DFT results

Compound & Symmetry & System & Functional & Remark & Result \\
\hline
La2Al2Sn3 & C2/m & - & r2SCAN, Reuss's bound at 300 K & - & bulk modulus (Reuss bound) at 300 K calculated with r²SCAN 50.7 GPa \\
MgCrO$_{4}$ (magnesium chromate(VI)) & Cmcm, #63 & - & Slack's formula on r2SCAN's elastic constants & - & κ$_{L}$ (Slack, 300 K) 9.5 W/(m K) \\
In$_{2}$GeS & I$\bar{4}$2d, #122 & - & MPB, on r2SCAN with the gap of HSE06 & - & minimum wavelength for anomalous GVD in a waveguide 2286 nm \\
AlB$_{2}$ (aluminium diboride) & P6/mmm, #191 & - & isotropic Eliashberg theory in r2SCAN & - & superconducting T$_{c}$ within the isotropic approximation to Eliashberg theory 2.7 K \\
Ti$_{5}$Al$_{2}$N$_{3}$ & R$\bar{3}$m, #166 & - & DFT (r2SCAN) & - & modulus of rigidity (G) 132 GPa; elastic modulus 320 GPa \\
AlHg$_{2}$CuS$_{4}$ & I$\bar{4}$, #82 & - & Boltzmann equation in r2SCAN & - & relative coherence contribution to the lattice thermal conductivity at 300 K (BTE, r2SCAN) 13.77 %; r2SCAN Boltzmann-transport lattice thermal conductivity anisotropy (highest/lowest direction) at 300 K 1.02; minimum over directions of the lattice thermal conductivity κ$_{l}$ at 300 K from r2SCAN Boltzmann transport 0.85 W/(m K); average phonon broadening relative to mode frequency at 300 K from the BTE with the r2SCAN functional 4.69 %; mean κ$_{lat}$ at T = 300 K obtained by solving the phonon Boltzmann equation with r2SCAN force constants 0.86 W/(m K) \\
Ga$_{4}$CaO$_{7}$ & C2/c, #15 & temperature: 300 & DFT-PBEsol & - & largest eigenvalue of the κ$_{l}$ tensor at 300 K (Peierls–Boltzmann equation, DFT-PBEsol) 7.69 W/(m K); directionally averaged isotopically pure lattice thermal conductivity κ$_{lat}$ at 300 K from the Boltzmann transport equation with the PBEsol functional 5.74 W/(m K); 4ph share of the total scattering rate of heat-carrying phonons in a PBEsol phonon BTE calculation at 300 K 11.0 %; thermal-conductivity-weighted median phonon mean free path Λ$_{50}$ at 300 K (Boltzmann transport, PBEsol) 30.0 nm; a-axis lattice thermal conductivity at 300 K (BTE, PBEsol) 4.84 W/(m K); κ$_{L}$ along b at 300 K (BTE, PBEsol) 4.66 W/(m K) \\
Sr$_{5}$P$_{8}$ & C2/m, #12 & - & perturbation theory (r2SCAN) & - & ε$_{inf}$ specified in the AMSET settings 7.8 \\
Bi$_{3}$LaTe$_{6}$ & P2$_{1}$/m, #11 & - & phonons at Γ and the response to a field (r2SCAN+rVV10) & - & ε$_{s}$ (AMSET input) 35.5; effective polar-mode energy E$_{po}$ 13 meV \\
Au$_{4}$KCs$_{8}$ & I4/m, #87 & - & DFT (r2SCAN) & - & heat of formation -0.21 eV atom⁻¹ \\
SnH$_{4}$ (tin(IV) hydride) & C2/c, #15 & - & optB86b-vdW & - & D$_{calc}$ 2.62 g cm⁻³; energy relative to competing phases 281 meV atom⁻¹ \\
HoBiAs$_{2}$O$_{8}$(100) slab & I$\bar{4}$m2, #119 & - & DFT (r2SCAN) & 4f levels left out & ionisation energy 7.40 eV \\
Ga$_{7}$InN$_{8}$ & Cm, #8 & - & r2SCAN's bands fitted to HSE06's (with spin-orbit coupling) & - & band-gap energy of the bands employed, from HSE06 with spin-orbit coupling (SOC) 2.67 eV \\
Zn2Si2SbAs3 & C2 & (11-1) surface & r2SCAN+rVV10 & - & γ$_{surf}$ 0.84 J/m^2 \\
Li$_{2}$TiF$_{6}$ (lithium hexafluorotitanate) & P4$_{2}$/mnm, #136 & - & HSE06, on the structure from r2SCAN0 & - & HSE06 electronic dielectric constant 2.28 \\
Sc5MgIn3 & P63/mcm & - & DFT-PBEsol & - & K$_{0}$ 70 GPa \\
Mg3TcN4 & Pmn21 & - & DFT (r2SCAN) & - & spin polarization of the current (negative for minority spin) 100 %; smallest unscreened plasma frequency for any polarisation direction 0.31 eV; highest Drude plasma frequency along any direction 0.62 eV; ρλ 160.7 10⁻¹⁶ Ω m²; best-axis resistivity scaling figure of merit ρ$_{0}$ × λ 96.9 10⁻¹⁶ Ω m²; ρλ figure of merit along the least favorable axis 341.7 10⁻¹⁶ Ω m² \\
AgRbO$_{2}$ & Cmcm, #63 & - & full matrix elements in PBEsol, on HSE06's bands & - & full-matrix-element electron mobility 5 cm² V⁻¹ s⁻¹ \\
ilmenite sodium metabismuthate & - & - & hybrid DFT (HSE06) & - & heat of formation -1.10 eV atom⁻¹ \\
TaZr$_{4}$C$_{4}$ & I4/m, #87 & - & DFT-PBEsol & - & magnetic moment 0.00 μB per atom \\
CuPt-ordered GaInSb$_{2}$(11$\bar{2}$0) slab & - & - & DFT (r2SCAN) & - & ionisation energy 4.70 eV \\
CuY$_{2}$Ge$_{3}$(110) slab & Fmmm, #69 & - & r2SCAN+rVV10 & - & γ$_{surf}$ 1.14 J/m^2 \\
SnZnGeAsP & P1, #1 & - & hybrid DFT (HSE06) & - & heat of formation -0.06 eV atom⁻¹ \\
wurtzite germanium carbide & P6$_{3}$mc, #186 & - & r2SCAN+rVV10 & - & heat of formation 0.34 eV atom⁻¹ \\